Simulation summary

monoclinic BiMnO3 in C2/c, #15 | revPBE+D3 | formation energy -1.4 eV/atom
rock-salt CoO in Fm-3m, #225 | PBE | formation energy -0.6 eV/atom [experiment: formation enthalpy -239.3 kJ/mol (cubic, 298 K)]
α-GeSe in Pnma | PET-OMat (a learned potential that was trained on PBE), at its own relaxed structure and not DFT's | formation energy -0.2 eV/atom [experiment: formation enthalpy -50.3 kJ/mol (298.15 K, fluorine combustion calorimetry)]
brucite Mg(OH)2 | B3LYP | formation energy -1.9 eV/atom [experiment: formation enthalpy -925 kJ/mol (trigonal)]